First-principles data

Compound, Symmetry, System, Method, Remark, Result
diffusion of the pair of substitutional Cl and a vacancy on Ni sites along the Σ7 (321)[-111] symmetric tilt grain boundary in CsCl-type NiAl, -, -, DFT (PBEsol), not checked against measurements; a path might leave an antisite behind, "migration barrier along [-111] 1.92 eV; migration barrier along [1-45] 2.14 eV; migration barrier along the easiest direction, referenced to bulk -0.87 eV; migration barrier in the easiest direction minus the bulk's, plus the segregation energy -2.49 eV"
tantalum (Ta), P42/mnm, "sulfur interstitial migration, highest saddle point for 3D diffusion, S coordinated by 7 Ta, host Ta displaced from lattice sites", DFT (r2SCAN), -, "lower vibrational energy ħω of S perpendicular to the migration path (host atoms fixed) 43 meV; ħω of S (stiffer of two modes perpendicular to the path, fixed host) 66 meV"
bond cleavage in adsorbed CH3OH yielding CH2OH* + H* on the Mo/Si termination of tetragonal MoSi2(110), -, -, harmonic transition-state theory on rev-vdW-DF2, "this method missed its lab check on barriers; the barrier may be too low, as DFT didn't follow the whole path", "lg(k_fwd/s⁻¹) at 200 °C 0.6; lg(k_fwd/s⁻¹) at 300 °C 2.7; lg(k_fwd/s⁻¹) at 400 °C 4.2; lg(k_rev/s⁻¹) at 300 °C, site-normalised, unit coverages 6.3; log10 of the fraction of gas-phase collisions with the surface that lead to reaction at 300 °C -6.3"
monoclinic HfO2, P21/c, "Ba on Hf's site next to interstitial Cu, in its lowest form at each charge", DD-r2SCAN, not checked against measurements, "relaxation volume (charge state -3, electron reservoir at the VBM) 33.0 Å^3; relaxation volume in charge state -3 with the Fermi level at the conduction band minimum 29.3 Å^3; formation energy shift per percent of tensile biaxial (001) strain, q = -3, at E_F = E_V -689 meV/%; strain derivative of the defect formation energy under uniaxial tension along [100], charge state -3, Fermi level at the VBM -391 meV/%"
interstitial O in amorphous In-Ga-Zn oxide (In:Ga:Zn = 2:1:3), -, "at a site where it rests at charge 0 as a peroxide ion, with O bonded to Ga at 1.91 Å, In at 2.38 Å, and O bonded to Zn at 2.01 Å, Zn at 2.02 Å, Zn at 2.15 Å", DFT (r2SCAN), "a learned potential made the glass; not checked against measurements, and a related check on crystals missed; one site in one model; includes a lasting rearrangement of the glass", trap level E_t − E_v (0/−2) 0.33 eV
rutile GeO2, P42/mnm, "Br migration by the interstitial mechanism, path: the lowest for long-range travel, charge -1", DFT (PBEsol), a rival form or path lies close; not checked against measurements, "activation volume for migration (positive when the barrier increases with pressure) 1.4 Å^3; slope of migration energy vs. tensile biaxial strain in the (001) plane -129 meV/%; lowest (signed) strain coefficient of the migration energy among orientations, under uniaxial tension along [100] -37 meV/%; upper limit over orientations of the slope of hopping barrier versus tensile strain, uniaxial loading along [100] -27 meV/%"
a-In-Ga-O (cation ratio In:Ga = 3:1), -, "O atom (bonded to 3 In and 1 Ga at 2.12 to 2.21 Å), defect-free, melt-quenched sample 6", HSE06 on r2SCAN geometries, such values missed their lab check; a learned potential made the glass, ¹⁷O quadrupole coupling constant (C_Q) -3.56 MHz
the reaction Cu(hfac)(cod)* → Cu(cyclo[CCH2CH2CHCHCH2CH2CH])(hfac)* + H* on Al/Cu-terminated θ-CuAl2(101), -, "cod: 1,5-cyclooctadiene, hfac: hexafluoroacetylacetonate", r2SCAN+rVV10//rev-vdW-DF2, the same calculation in rev-vdW-DF2 missed its lab check; the surface itself rearranges; it probably has a faster way to split, "forward barrier E_a,fwd, referenced to the adsorbed reactant 1.61 eV; TS energy vs. gas-phase reactant -1.23 eV"
(101) surface of α-cristobalite SiO2 with 4.9 Q³ silanols/nm², -, "band of the antisymmetric C-H stretch of CH3 bonded to N (the lower in wavenumber of 2 such; 6 modes per cell) at the reacting site after the step Hf-O-H* + Hf(NMe2)4 → Hf-O-Hf(NMe2)3* + HNMe2 (earlier: HfCl4 binds at O-H and loses Cl as HCl, then H2O replaces the grafted group's Cl with OH, releasing HCl (three times)), 1.6 nm² surface cell", rev-vdW-DF2, the product may have lower forms, average interatomic distance in the bonds that stretch 1.110 angstrom
a-In-Ga-O (cation ratio In:Ga = 1:5), -, "Ga atom (bonded to 5 O; 3.38 Å from the defect) at interstitial H (charge -1; as H on metal; nearest metals Ga at 1.6 Å, Ga at 2.1 Å, In at 2.9 Å, Ga at 3.0 Å and Ga at 3.0 Å)", DFT (r2SCAN), "not checked against measurements; a learned potential made the glass; usually not the lowest form at this charge; without the cell's charged background, about 0.2 eV higher per unit of positive charge; with the core hole its sign may differ", initial-state Ga 1s core-level binding energy shift relative to the Ga average in the defect-free film 0.03 eV; initial-state ΔBE(Ga 1s) vs. the same atom without the defect 0.09 eV
bare (110)-oriented tungsten surface, -, "C atom (bonded to H, 2 C and Zr, and to W of the surface; one of 2 alike) of intact adsorbed ZrCp(NMe2)3, surface concentration Γ = 0.88 nm⁻²", PBEsol ΔSCF on r2SCAN+rVV10 geometries, "not checked against measurements; partly dissociated, with a bond stretched by over 18%", "core-level C 1s binding-energy shift (relative to C bonded to H, 2 C and Zr in gaseous ZrCp(NMe2)3, after adding the adsorbate-free surface's work function) -0.62 eV"
S-substituted polar orthorhombic ZrO2 (Pca2_1) with S on 3.12% of the anion sites, -, "zero stress, Zr32O62S2 supercell, homogeneous switching via Pbcm with O atoms crossing the cation planes", DFT (r2SCAN), not checked against measurements, ferroelectric switching energy barrier 96.7 meV per formula unit; total energy change on polarization reversal with the dopant configuration frozen 0.1 meV per formula unit; P_s along c (ΔP/2) 59.8 μC cm⁻²
Nb_5 on β-Si3N4(10-10) (4.5 NH2 nm⁻² and 4.5 NH nm⁻²), -, "lowest-lying isomer found, unreacted with the support", rev-vdW-DF2, the same calculation in r2SCAN+rVV10 missed its lab check; rests on an intact structure that is metastable against reacting with the surface; the program warned about an electronic state, binding energy per atom relative to free atoms (positive = bound) 4.83 eV
the gas-phase dissociative ionization e⁻ + TiCl3(dmp) → TiCl2(dmp) + Cl⁺ + 2 e⁻, -, dmp: 3-dimethylaminopropyl, ωB97M-V//ωB97X-D3(BJ), not checked against measurements, minimum energy thermochemically required for the reaction at 0 K 16.42 eV
ordered Hf0.5Zr0.5O2, Pc, "Ti(Hf)-Al(Zr), polar orthorhombic phase, Hf and Zr in alternate (001) planes, charge 0, spin 1/2, about C1 symmetry, nucleus: Zr with 7 O at 2.03 to 2.46 Å, 2.46 Å from the atom with the most spin", hybrid DFT (HSE06), "a lower, rearranged state exists; the isotropic part is numerically unsure by about 3 MHz; the isotropic part lacks core polarization", ⁹¹Zr Fermi contact term A_iso 5.35 MHz
"Al,H-codoped polar orthorhombic Hf0.5Zr0.5O2 (Pca2₁) with Al on 3.12% of cation sites and H on 1.56% of anion sites", -, "fully relaxed Zr16Hf15AlO63H supercell, one special quasi-random structure", DFT (r2SCAN), -, "mean static dielectric constant at fixed strain 23.6; ε_11^S (static, a = long axis) 20.2; ε_22^S (static) 25.7; static relative permittivity ε_r along the polar c-axis at constant strain 24.7"
"In-Ga-Zn oxide (amorphous, 3:1:1 metal atomic ratio)", -, "O atom (bonded to 2 In; to 3 In without the defect; 1.92 Å from the defect) at an O vacancy with one H 3.6 Å away (charge -1; as H on metal; the missing O was bonded to 3 In; the metals nearest to the vacant site are Ga at 1.7 Å, In at 1.7 Å, In at 2.3 Å, In at 3.1 Å and In at 3.1 Å)", DFT (r2SCAN), "not checked against measurements; a learned potential made the glass; it may ionize in a larger cell; metals trap two of the electrons, and in HSE06 such forms are almost never as stable as charge +1; without the cell's charged background, about 0.2 eV higher per unit of positive charge; with the core hole its sign may differ", initial-state O 1s core-level binding energy shift relative to the O average in the defect-free film -0.97 eV; initial-state ΔBE(O 1s) vs. the same atom without the defect -0.32 eV
clean AlN(10-10) surface, -, "reaction AsH3(g) → AsH2* + H* (dissociative adsorption; AsH2 goes to the Al atom and H to the N atom) at two bonded surface atoms (bare Al and bare N), cell area 1.23 nm²", r2SCAN+rVV10, charges from the smooth valence density, Bader atomic charge on the reacting Al centre at the saddle point 2.36 e; Bader atomic charge on the reacting N centre at the saddle point -2.23 e; Bader atomic charge on the reacting As centre at the saddle point 0.17 e; Bader atomic charge on the reacting H centre at the saddle point 0.11 e
a bilayer of PtSSe (Se-Pt-S from the bottom) on GaS in AbbA CaB stacking, -, "sites lettered from the bottom, anions in capitals, strained to a common lattice", DFT (LDA), not checked against measurements, relative energy (AbbA BcA stacking taken as zero) -9.25 meV per unit cell; van der Waals gap (distance between facing atomic planes) 2.961 angstrom; electrostatic potential of the top vacuum region relative to the bottom one -741.5 mV; frequency of the shearing vibration between rigid layers 18.1 1/cm; out-of-plane rigid-layer mode frequency 28.6 1/cm
tantalum carbide (TaC), Fm-3m, Cr(i) defect, PBEsol on r2SCAN geometries, not checked against measurements, solution energy of Cr relative to bulk Cr 7.08 eV
bixbyite indium oxide, -, "Ir(In) defect, In site of S6 symmetry, charge state +1, 1 unpaired electrons", DFT (r2SCAN), -, Ir off-centering distance d_off 0.00 angstrom
a 5-atom Pd cluster on Ti(0001), -, "lowest form found, unreacted with the surface", RPBE, "the same calculation in r2SCAN+rVV10 missed its lab check; a larger cell may hold a lower, longer shape; the slab's magnetism may be an artefact; this method wrongly makes the bulk metal magnetic", E_form per atom (vs. bulk metal) -1.19 eV
rhodium aluminide (RhAl), Pm-3m, Sc(Al) defect, DFT (r2SCAN), -, Sc Bader charge 1.56 e; μ(Sc) 0 μB; relaxation volume 6.3 Å^3; minimum Sc-Rh distance 2.64 angstrom; minimum Sc-Al distance 2.99 angstrom
alpha-alumina, R-3c, "Y(Al)-C(Al), charge +2, spin 1/2, about C1 symmetry, nucleus: Al with 6 O at 1.82 to 2.00 Å, 1.82 Å from the atom with the most spin", hybrid DFT (HSE06), the isotropic part lacks core polarization, a_iso(²⁷Al) -30.5 MHz; ²⁷Al anisotropic hyperfine constant b (A∥ = a + 2b) 1.61 MHz
the reaction Ru(C2H5)Cp(CO)2* → Ru(C2H5)(CO)2* + (Cp)* on Ru(10-15) precovered with 8.9 CO per nm², -, 1.69 nm² cell, harmonic transition-state theory on RPBE//rev-vdW-DF2, "the barrier may be far too high, as the path may not begin at the reactant's lowest pose; DFT didn't follow the whole path; may be too fast, as any rise to the separated fragments isn't counted; the reactant is unbound in this method, so this means little", lg(k_fwd/s⁻¹) at 200 °C -7.2; lg(k_fwd/s⁻¹) at 300 °C -3.6; lg(k_fwd/s⁻¹) at 400 °C -1.1
polar Pca2₁ phase of HfO2 with 6.25 cat.% Sr and 6.25 cat.% W, -, "fully relaxed Hf28Sr2W2O64 supercell, one special quasi-random structure", DFT (r2SCAN), -, "mean static dielectric constant at fixed strain 24.7; ε_11^S (static, a = long axis) 20.9; ε_22^S (static) 27.4; static relative permittivity ε_r along the polar c-axis at constant strain 25.6"
amorphous In-Zn oxide (In:Zn = 2:1), -, "O atom (of a hydroxyl; neighbours Zn at 1.98 Å (which has 4 O), Zn at 2.22 Å (5 O), In at 2.28 Å (6 O); H at 0.990 Å; 0.99 Å from the defect) at interstitial H (charge -1; as a hydroxyl; nearest metals Zn at 2.1 Å, Zn at 2.4 Å, In at 2.7 Å, In at 2.8 Å and In at 2.9 Å)", r2SCAN ΔSCF, "a learned potential made the glass; it may ionize in a larger cell; metals trap two of the electrons, and in HSE06 such forms are almost never as stable as charge +1; without the cell's charged background, about 0.2 eV higher per unit of positive charge", core-electron binding energy shift ΔCEBE of O 1s from the O mean in the defect-free film 1.10 eV
monoclinic gallium oxide, -, "Si(Ga)-Ca(Ga), charge 0, on the Ga site with 6 O at 1.94 to 2.07 Å and the Ga site with 4 O at 1.84 to 1.87 Å, atom: O with 1 Si at 1.61 Å, 1 Ga at 1.85 Å and 1 Ca at 2.23 Å, 1.6 Å from the defect", PBEsol ΔSCF on r2SCAN geometries, such values missed their lab check, O 1s binding energy shift with respect to the corresponding site in the pristine bulk 0.40 eV; O 1s core-level shift with respect to the site-averaged pristine bulk value 0.51 eV
"In-Ga-Zn oxide (amorphous, 1:1:2 metal atomic ratio)", -, "Ga atom (bonded to 4 O; 3.32 Å from the defect) at an O vacancy (charge +2; the missing O was bonded to 2 In and 2 Zn; nearest metals Zn at 1.8 Å, In at 2.3 Å, In at 2.3 Å, Zn at 2.8 Å and Ga at 3.3 Å)", DFT (r2SCAN), such values missed their lab check; a learned potential made the glass, nuclear quadrupole coupling constant C_Q of ⁷¹Ga -15.9 MHz; η (EFG) 0.50
reaction Pt(CH3)3Cp(g) + 8 (CH3)2NNH2(g) → Pt(s) + 8 CH3NCH2(g) + 8 HCN(g) + 15 H2(g), -, -, rev-vdW-DF2, "this method missed its lab check, putting depositions too far uphill", "electronic energy of reaction 14.06 eV; Δ_rG at 200 °C, p_i = 1 bar for every gas -4.92 eV; Δ_rG at 300 °C, p_i = 1 bar for every gas -8.01 eV; Δ_rG at 400 °C, p_i = 1 bar for every gas -11.15 eV"
atomic Mo on Si-terminated Mo3Si(110) with 11.8 Si per nm² preadsorbed, -, supercell area of 1.35 nm², optB88-vdW//rev-vdW-DF2, the same calculation in rev-vdW-DF2 missed its lab check on clean surfaces; the surface itself rearranges, ΔE_form vs. Mo(s) 0.40 eV; shift in adsorption energy vs. the clean surface (positive if weaker) -0.79 eV
a-Ga-Zn-O (cation ratio Ga:Zn = 5:1), -, "O atom (bonded to 2 Ga and 1 Zn; 3.45 Å from the defect) at interstitial H (charge +1; as a hydroxyl; nearest metals Ga at 2.5 Å, Ga at 2.6 Å, Ga at 3.1 Å, Ga at 3.4 Å and Ga at 3.5 Å)", HSE06 on r2SCAN geometries, such values missed their lab check; a learned potential made the glass, ¹⁷O quadrupole coupling constant (C_Q) 6.24 MHz